First-principles data

| Crystal | Space group | Case | Functional | Result |
|---|---|---|---|---|
| Cu2HgGeSe2Te2 | Amm2, No. 38 | - | PET-MAD-S 1.6 (machine-learned potential) | modulus of rigidity (Hill average) 21.40 GPa; Hill-averaged Young's modulus 56.76 GPa; maximum phonon frequency at Γ (simulation cell) 243.6 cm⁻¹; ΔE relative to the Fmm2 configuration 0.163 meV atom⁻¹; Poisson's ratio (Hill) 0.326; longitudinal acoustic velocity (polycrystalline average) 3.571 km s⁻¹ |
| LuPdAl | Pnma | - | r2SCAN | distance from palladium to the furthest atom in its first coordination sphere 3.009 Å |
| TaSi2C3 | P3m1, No. 156 | constrained to the GeSi2C3 lattice | r²SCAN+rVV10 | average nearest-neighbour interatomic distance 1.911 Å; average Ta-site bond length (7 nearest neighbors) 2.773 Å |
| Ba4Te3S | Pm-3m, No. 221 | - | SCAN | E_f -2.1 eV/atom |